First-principles data

| formula | space group | case | functional | remark | result |
|---|---|---|---|---|---|
| (Sr, Sn)-codoped w-GaN with Sr on 4.17% and Sn on 4.17% of cation sites | - | relaxed lattice parameters and positions (zero stress), one Ga44Sr2Sn2N48 SQS, no configurational averaging | DFT (r2SCAN) | not checked against measurements | piezoelectric coupling coefficient kt^2 1.7 % |
| Rh | Fm-3m | Cl migration by the interstitial mechanism | DFT (r2SCAN) | not checked against measurements; the small cell strains the interstitial, raising its energy; the small cell strains the saddle, raising its energy | Em (3D diffusion, without ZPE) 1.31 eV; ZPE-corrected migration barrier for 3D diffusion 1.30 eV |